Computed values

Formula & System & Method & Remark & Result \\
\hline
Si(111)–SiO2 interface & Si vacancy (charge -1; spin moment 1 μB; 0.9 Å into the Si from the interface; nearest its centre are Si at 1.3 Å, Si at 1.9 Å and O at 1.9 Å) in a stack & PBEsol on HSE06 geometries & atoms' shifts narrowly missed their lab check; one small model of the interface; the carrier is trapped on other atoms nearby & defect-induced initial-state Si 2p core-level shift for one atom 1.3 Å from the defect center 0.11 eV; defect-induced initial-state Si 2p core-level shift for one atom 1.9 Å from the defect center -0.09 eV; defect-induced initial-state O 1s core-level shift for one atom 1.9 Å from the defect center -0.36 eV; defect-induced initial-state Si 2p core-level shift for one atom 2.2 Å from the defect center -0.17 eV; defect-induced initial-state Si 2p core-level shift for one atom 2.4 Å from the defect center -0.33 eV; defect-induced initial-state O 1s core-level shift for one atom 3.0 Å from the defect center -0.28 eV \\
heterostructure of SiO2 on 4H-SiC with (1-100) substrate orientation & O vacancy (charge 0; 2.6 Å into the amorphous SiO2 from the interface; nearest its centre are Si at 1.2 Å, Si at 1.4 Å and O at 2.2 Å) in a stack & PBEsol on HSE06 geometries & atoms' shifts narrowly missed their lab check; one small model of the interface & defect-induced ΔE_B(Si 2p) (initial state, averaged over 2 atoms 3.7 Å from the defect center) -0.06 eV; defect-induced ΔE_B(O 1s) (initial state, averaged over 2 atoms 3.7 Å from the defect center) -0.04 eV \\